DFT results

harmonic transition-state theory on optB88-vdW//rev-vdW-DF2 gives the reaction CH2OH* → CHOH* + H* on Pt(111) (remark: the same calculation in rev-vdW-DF2 missed its lab check on barriers) a lg(k_fwd/s⁻¹) at 200 °C of 7.3, a lg(k_fwd/s⁻¹) at 300 °C of 8.2, a lg(k_fwd/s⁻¹) at 400 °C of 8.8 and a log10 of the backward rate constant in site⁻¹ s⁻¹ at 300 °C and unit coverages of 6.5.

harmonic transition-state theory on rev-vdW-DF2 predicts that CH2CHCH(ads) → CHCHCH(ads) + H(ads) on CoAl(110) with mixed Al/Co termination (remark: this method missed its lab check on barriers) has a lg(k_fwd/s⁻¹) at 200 °C of 9.5, a lg(k_fwd/s⁻¹) at 300 °C of 10.1, a lg(k_fwd/s⁻¹) at 400 °C of 10.5 and a log10 of the backward rate constant in site⁻¹ s⁻¹ at 300 °C and unit coverages of 7.0.

harmonic transition-state theory on RPBE//rev-vdW-DF2 gives the formation of CH3NCH2* and an adsorbed hydrogen atom from N(CH3)2* on silicon-terminated C49-type TiSi2(021) (Miller indices for a < c < b) a lg(k_fwd/s⁻¹) at 200 °C of -1.4, a lg(k_fwd/s⁻¹) at 300 °C of 1.1, a lg(k_fwd/s⁻¹) at 400 °C of 2.9 and a log10 of the backward rate constant in site⁻¹ s⁻¹ at 300 °C and unit coverages of 3.7.

harmonic transition-state theory on r2SCAN+rVV10//rev-vdW-DF2 gives the reaction MoH2Cp2* → MoH2(cyclo[CCHCHCHCH])(Cp)* + H* on Si-terminated hexagonal MoSi2(10-11) (remark: the same calculation in rev-vdW-DF2 missed its lab check on barriers) a lg(k_fwd/s⁻¹) at 200 °C of 5.2, a lg(k_fwd/s⁻¹) at 300 °C of 6.3, a lg(k_fwd/s⁻¹) at 400 °C of 7.2, a log10 of the backward rate constant in site⁻¹ s⁻¹ at 300 °C and unit coverages of -9.3 and a base-10 logarithm of the reactive sticking coefficient at 300 °C of -0.1.

harmonic transition-state theory on RPBE//rev-vdW-DF2 gives the reaction SiHCH3* → SiCH3* + H* on Ni/Si-terminated NiSi(111) (remark: the surface itself rearranges; the saddle is mainly another motion than the bond's breaking) a lg(k_fwd/s⁻¹) at 200 °C of 9.7, a lg(k_fwd/s⁻¹) at 300 °C of 10.3, a lg(k_fwd/s⁻¹) at 400 °C of 10.7 and a log10 of the backward rate constant in site⁻¹ s⁻¹ at 300 °C and unit coverages of 2.7.

harmonic transition-state theory on rev-vdW-DF2 gives C2H6(a) → 2 CH3(a) over Rh(111) (remark: this method missed its lab check on barriers) a lg(k_fwd/s⁻¹) at 200 °C of -7.9, a lg(k_fwd/s⁻¹) at 300 °C of -4.6, a lg(k_fwd/s⁻¹) at 400 °C of -2.2, a log10 of the backward rate constant in site⁻¹ s⁻¹ at 300 °C and unit coverages of -2.5 and a base-10 logarithm of the reactive sticking coefficient at 300 °C of -16.2.

harmonic transition-state theory on r2SCAN+rVV10//rev-vdW-DF2 gives the reaction Si(CH3)(OC(CH3)(CHC(CH3)(O)))* → acac* + SiCH3* on Ir(111) (acac: acetylacetonate) (remark: the same calculation in rev-vdW-DF2 missed its lab check on barriers) a lg(k_fwd/s⁻¹) at 200 °C of 6.2, a lg(k_fwd/s⁻¹) at 300 °C of 7.4, a lg(k_fwd/s⁻¹) at 400 °C of 8.2 and a log10 of the backward rate constant in site⁻¹ s⁻¹ at 300 °C and unit coverages of 8.5.

harmonic transition-state theory on r2SCAN+rVV10//rev-vdW-DF2 gives dissociation of adsorbed HCl into Cl* and H* on Ru(0001) at a Cl precoverage of 7.9 nm⁻² (A = 1.02 nm²) (remark: the same calculation in rev-vdW-DF2 missed its lab check on clean surfaces' barriers) a lg(k_fwd/s⁻¹) at 200 °C of 8.3, a lg(k_fwd/s⁻¹) at 300 °C of 8.9, a lg(k_fwd/s⁻¹) at 400 °C of 9.4, a log10 of the backward rate constant in site⁻¹ s⁻¹ at 300 °C and unit coverages of 8.5 and a log10 of the reactive uptake coefficient at 300 °C, excluding site blocking by the layer of -3.9.

harmonic transition-state theory on r2SCAN+rVV10//rev-vdW-DF2 predicts that the reaction TiI4* + Al* → TiI3* + AlI* on Al-terminated γ-TiAl(110) (remark: the same calculation in rev-vdW-DF2 missed its lab check on barriers; the energy of spin polarization is rev-vdW-DF2's; an adsorbed state has a lower form, perhaps behind a barrier; DFT didn't follow the whole path; the slab's lower magnetic state isn't used) has a log10 of the forward rate constant in s⁻¹ at 200 °C, per site at unit coverages of 11.3, a log10 of the forward rate constant in s⁻¹ at 300 °C, per site at unit coverages of 11.4 and a log10 of the forward rate constant in s⁻¹ at 400 °C, per site at unit coverages of 11.5.

harmonic transition-state theory on RPBE//rev-vdW-DF2 gives the reaction TaI5* + H* → TaI4* + HI* on Si-terminated TaSi2(10-12) (remark: the barrier may be far too high, as the path may not begin at the reactant's lowest pose; only an estimate, as no saddle converged) a log10 of the forward rate constant in s⁻¹ at 200 °C, per site at unit coverages of -10.3, a log10 of the forward rate constant in s⁻¹ at 300 °C, per site at unit coverages of -6.1, a log10 of the forward rate constant in s⁻¹ at 400 °C, per site at unit coverages of -3.2 and a log10 of the backward rate constant in site⁻¹ s⁻¹ at 300 °C and unit coverages of -6.8.

harmonic transition-state theory on RPBE//rev-vdW-DF2 gives *CH3CH2OH + *O → *CH3CH2O + *OH on Mo(110) a log10 of the forward rate constant in s⁻¹ at 200 °C, per site at unit coverages of 10.7, a log10 of the forward rate constant in s⁻¹ at 300 °C, per site at unit coverages of 11.1, a log10 of the forward rate constant in s⁻¹ at 400 °C, per site at unit coverages of 11.3 and a log10 of the backward rate constant in site⁻¹ s⁻¹ at 300 °C and unit coverages of 8.7.

harmonic transition-state theory on rev-vdW-DF2 predicts that the elementary step SiIN(CH3)2* + * → SiN(CH3)2* + I* on Mo3Si(110) with Si termination (remark: this method missed its lab check on barriers) has a lg(k_fwd/s⁻¹) at 200 °C of 12.1, a lg(k_fwd/s⁻¹) at 300 °C of 12.5, a lg(k_fwd/s⁻¹) at 400 °C of 12.9 and a log10 of the backward rate constant in site⁻¹ s⁻¹ at 300 °C and unit coverages of 11.4.